CoPd₃Ni₃ [Imm2, no. 44] was studied in PET-OMat-S (machine-learned potential), where its formation energy per atom equals 0.03 eV atom⁻¹. WN₂ [Fm3̄m, no. 225] was studied in r²SCAN (remark: doubtful), where its ρ_calc equals 11.95 g/cm3. Experimentally, WN2 (hexagonal) has a density of 7700 kg/m³, or 7.7 g/cm³. Within DFT-LDA, the (100) surface of Nb2Al3 [C2/m] (6.9 Å film) is found to have a calculated band-gap energy of 0.00 eV. A Ni-on-Cr substitution (Ni(Cr)) (site 1 of 2) in MoCrC₂ [P3̄m1, no. 164] (1 in 8) was studied in MACE-MPA-0 (machine-learned potential), where its substitution energy equals 1.50 eV. the UCuGe (112̄0) surface [P6̄m2, no. 187] (10.2 Å film) was studied in DFT-LDA, where its work function equals 4.11 eV. RuPdPtO₆ [P312, no. 149] was studied in SCAN, where its electronic density of states near the Fermi level (within about 0.4 eV) equals 0.323 states/eV per atom, its spin polarisation of the electronic states near the Fermi level equals -95.14 % and its largest local spin magnetic moment μ_spin equals 1.420 μ_B. Within WC, the Au₂AgIn₂ (010) surface [Pmmn, no. 59] (9.3 Å film) (remark: doubtful: it includes the strain energy of another functional's geometry) is found to have a surface energy of 0.94 J/m². Neutral antisite Ba on the Ca sublattice (Ba(Ca)) in ordered Ba₀.₅Ca₀.₅ [R3̄m, no. 166] (32-atom cell) was studied in r²SCAN, where its average nearest-neighbor outward relaxation at the defect site equals 0.089 angstrom and its displacement d_max of the most displaced host atom equals 0.101 angstrom. A neutral Na monovacancy (V(Na)) (site 1 of 2) in Na₂CdSnO₄ [P2/m, no. 10] (32-atom cell) was studied in GGA-PBEsol, where its total magnetic moment per cell equals 1 μ_B and its largest local spin magnetic moment μ_spin equals 0.109 μ_B. the Li₄BaAs₂ (112̄0) surface [R3̄m, no. 166] (11.1 Å film) was studied in LAK, where its VBM depth below vacuum equals 3.78 eV. Within r2SCAN+rVV10, a Nb-on-Ca substitution (Nb(Ca)) in infinite-layer CaCuO₂ (1 in 8) is found to have an electronic density of states near the Fermi level (within about 0.4 eV) of 0.192 states/eV per atom. Se₈TeO₃ [C2, no. 5] was studied in r2SCAN+rVV10 (remark: doubtful), where its E_onset (α = 10 μm⁻¹) equals 1.973 eV. The (010) surface of Mg2Cd2STe3 [Cm] (4.4 Å film) was studied in r2SCAN+D4, where its electron affinity equals 3.12 eV. Within GGA-PBEsol, Ge₅Sb₃ [Pm3̄m, no. 221] (remark: doubtful) is found to have an electronic density of states near the Fermi level (within about 0.4 eV) of 0.487 states/eV per atom. Within SOGGA, a neutral Zn monovacancy (V(Zn)) (next to 4 Rh and 4 Zn) in Sr₂Rh₅Zn₅ [Pmmm, no. 47] (24-atom cell, from the pure elements) (remark: doubtful: it includes the strain energy of another functional's geometry) is found to have a formation energy of 2.04 eV. Within HSE12s, ordered Sn₀.₅Ge₀.₅S₀.₅Se₁.₅ [P2₁/m, no. 11] is found to have a calculated band-gap energy of 0.85 eV. Within GGA-PBEsol, Ba₂CuZn [R3m, no. 160] is found to have a ΘD (elastic) of 118.0 K. Within HSE03, the (010) surface of Na3HoCl6 [P21/c] (3.6 Å film) is found to have a largest local spin magnetic moment μ_spin of 3.924 μ_B. Within MACE-MPA-0 (machine-learned potential), HfNb₂Sn [P2₁/m, no. 11] is found to have a formation energy per atom of -0.17 eV atom⁻¹. Within GGA-PBEsol, Ca₃Ni₂Zn₂Sb₄ [P3̄m1, no. 164] is found to have an electronic density of states near the Fermi level (within about 0.4 eV) of 0.539 states/eV per atom. Neutral antisite Mg on the Cd sublattice (Mg(Cd)) (site 1 of 2) in ordered Mg₀.₂₅Cd₀.₅Hg₀.₂₅S [Pm, no. 6] (32-atom cell, from the pure elements) was studied in r²SCAN, where its formation energy equals -1.69 eV. Within r²SCAN, a Co-on-Ni substitution (Co(Ni)) in Sc₃PdNi₂ [P4/mmm, no. 123] (1 in 8) is found to have a substitution energy of 0.49 eV. Within r2SCAN+D3(BJ)-ATM, a Cu-on-Zn substitution (Cu(Zn)) in CsCl-type ZrZn (1 in 16) is found to have a substitution energy of 0.51 eV. A Te-on-Nb substitution (Te(Nb)) in GdNbO₄ [C2/c, no. 15] (1 in 4) was studied in GGA-PBEsol, where its largest local spin magnetic moment μ_spin equals 6.880 μ_B.